Computed values

Calculations on Ga8Te3Se3S2 (Cm, #8) with SevenNet-0+D3(BJ) (machine-learned potential) yield a bulk modulus B0 of 27 GPa. With GGA-PBE, we obtain for alpha-zirconium (P6_3/mmc, #194) (+2% biaxial strain in the (10-10) plane) (remark: without LO-TO splitting) a maximum zone-center phonon frequency (no LO-TO splitting) of 132 cm⁻¹. With MACE-MPA-0 (machine-learned potential), we obtain for Sn4PbGe3 (Pm, #6) an E_form of 0.1 eV atom⁻¹. Calculations on Ti4MoN5 (R-3m, #166) (-3% uniaxial strain along [0001]) with GGA-PBEsol yield a mean strain normal to the load axis of 0.993 %. Calculations on PdCoNi2 (F-43m, #216) with EAM (force field) yield a lowest q = 0 optical phonon frequency ν_opt (minus sign if imaginary) of 187.0 cm⁻¹. With r²SCAN, we obtain for a two-dimensional (2D) nanosheet of lead selenide (PbSe) (-0.5% uniaxial strain in its plane, at right angles to a shortest lattice vector) an E_strain of 0.151 meV per atom and a uniaxial stress (tension positive) of -0.175 N/m. Calculations on alpha-cristobalite silica (P4_12_12, #92) (-1.2% uniaxial strain along [100]) with PET-MAD-S 1.6+D3(BJ) (machine-learned potential) yield an E_strain of 0.337 meV per atom and an applied uniaxial stress (σ > 0 for tension) of -0.666 GPa. Calculations on MoSTe (R3m, #160) with r²SCAN yield a calculated energy gap of 0.6 eV.